Q: What does r2SCAN meta-GGA give for AgIr₂O₆Sc (No. 12)?
A: The E_form is -1.33 eV per atom.

Q: What does r²SCAN+rVV10 give for GeMo2O7 (C2/c)?
A: The mean atomic volume is 10.7 Å³/atom.

Task: estimate the r2SCAN meta-GGA result for Mn₆NbW (No. 129).
Answer: ρ 8.13 g cm⁻³, formation energy ΔEcp relative to the most competing phases 35 meV per atom, cohesive energy (E_coh) 4.21 eV per atom and D(EF) 0.59 per eV per atom

Task: estimate the r2SCAN meta-GGA result for BC₂V₃ (No. 63).
Answer: E_form -0.67 eV per atom

Q: What does HSE06 hybrid DFT give for Mg3V2O5 (C2/m)?
A: The theoretical min. direct gap is 3.19 eV, the ρ is 4.44 g cm⁻³ and the formation energy ΔEcp relative to the most competing phases is -2 meV per atom.

Task: estimate the r²SCAN+U result for CoGaNbO₆ (No. 149).
Answer: maximum local magnetic moment 0.91 μ_B, magnetic polarization J 0.00 T and energy gain of the FM state over the most stable alternative spin configuration -14 meV per magnetic atom

Task: estimate the r2SCAN meta-GGA result for IrMoNiSi₂ (No. 57).
Answer: E_form -0.45 eV per atom

Task: estimate the r²SCAN+DMFT at 600 K with U = 7 eV and a fixed double counting, paramagnetic result for Fe3Ni4Zn (P4/mmm) (u: 7.0, double counting: fixed, bands: r2scan, kelvin: 600).
Answer: DMFT gap in the paramagnetic phase 0.0 eV, largest long-time local moment (z component, paramagnetic DMFT) 2.31 μ_B and maximum instantaneous local moment along a single axis (DMFT) 2.61 μ_B